With r2SCAN, we obtain for trigonal RhSi2O13P3 (No. 150) (remark: signs depend on the cell's orientation) a linear electrooptic coefficient r11 (ionic term) of 0.07 pm/V and a linear electrooptic coefficient r41 (ionic term) of -0.02 pm/V.
With HSE06, we obtain for orthorhombic TiSc2O5 (No. 62) a high-frequency dielectric constant ε∞ of 4.55, a refractive index (RI) of 2.13, an optical birefringence of 0.135, a below-bandgap Fresnel reflectance of 0.131 and an optical polarizability of 11.5 Å³ per formula unit.
Calculations on rhombohedral BiRbTe2 (No. 166) (at 300 K) with r²SCAN+rVV10 yield a frequency below which phonons contribute 50% of κL of 38 cm-1 and a frequency below which phonons contribute 90% of κL of 88 cm-1.
With r2SCAN, we obtain for orthorhombic FeZnCu4Ge2S8 (No. 38) a √⟨u_a²⟩ of Fe at 298 K of 0.094 Å, a b-axis RMS displacement of Fe at 298 K of 0.095 Å, a square root of the c-axis mean-square displacement (MSD) of Fe at 298 K of 0.105 Å, a √⟨u_a²⟩ of Ge at 298 K of 0.085 Å, a b-axis RMS displacement of Ge at 298 K of 0.086 Å and a square root of the c-axis mean-square displacement (MSD) of Ge at 298 K of 0.085 Å.